compound; space group; case; theory; remark; net moment [μB/atom]
CoSn; Pm-3m; -; GGA-PBEsol; -; 0.30
VMoS2Te2; No. 187; in the unit cell of WMoS2Te2; GGA-PBE; -; 0.11
Co7Cu; No. 12; uniaxially strained by +0.5% along [001]; GGA-PBEsol; -; 1.42
NiMgTi2O6; No. 146; -; GGA-PBEsol; -; 0.20
CuMnO2; No. 2; under an applied pressure of 3 GPa; mBJ; -; 0.00
lutetium chromite (LuCrO3); No. 148; in the unit cell of LaCrO3; HSE; -; 0.00
ordered Ba0.75Sr0.25CoO3; No. 6; ferromagnetic (001) sheets with alternating magnetization; AM05+U; -; 0.00
Mn6NiAlC2; P4/mmm; -; r²SCAN; -; 1.93
KNaVF6; No. 216; -; GGA-PBE; -; 0.11
WReSSe3; No. 156; -; r²SCAN+rVV10; -; 0.15
MnNiCr2O6; R3; -; r²SCAN; -; 1.10
CoCu2; Fm-3m; -; GGA-PBEsol; -; 0.53
TiV3O8; Imm2; -; GGA-PBE; -; 0.25
Mn3Co2Ni7; No. 10; (001) plane strained biaxially by +1.6%; r²SCAN; -; 1.57
Fe2CoPd; P4/mmm; -4.5% biaxial strain in the (001) plane; GGA-PBEsol; -; 1.83
LiMg6FeO8; No. 123; -; GGA-PBE; -; 0.22
V7MnO12F4; No. 38; -; r²SCAN; -; 0.58
Fe3Ni3Se8; No. 12; (001) plane strained biaxially by -4.5%; DFT-LDA; -; 0.05
BaCuCoAs2; No. 119; (001) plane strained biaxially by -2%; GGA-PBE; -; 0.17
CrSBr; -; sheet, +2.4% uniaxial strain in its plane, at right angles to a shortest lattice vector; HSE; -; 1.00
VAsCl; No. 38; (100) plane strained biaxially by -1.5%; rVV10; -; 0.02
Li2FeCoO4; No. 10; -; HSE; -; 0.62
NdVO3; No. 221; under an applied pressure of 1.5 GPa; GGA-PBEsol; -; 0.71
Sr2RuSnO6; No. 12; uniaxially strained by -0.5% along [100]; GGA-PBEsol; -; 0.20
MnHgS2; No. 156; -; GGA-PBEsol; not the ground state; 1.25
Cs2LiMnC6N6; No. 225; uniaxially strained by -3% along [110]; GGA-PBE; -; 0.12
WVMo2O8; Pmmm; -; GGA-PBE; -; 0.06
sodium manganese trifluoride (NaMnF3); No. 221; -; GGA-PBEsol; -; 0.00
ordered In0.5Ga0.5FeO3; No. 164; ferromagnetic (0001) sheets with alternating magnetization; PBE+U; -; 0.00
IrCo; No. 166; uniaxially strained by -2.4% along [0001]; GGA-PBEsol; -; 0.00
neodymium aluminate perovskite; No. 167; -; GGA-PBE; -; 0.60
NbWV2O8; No. 44; -; GGA-PBE; -; 0.37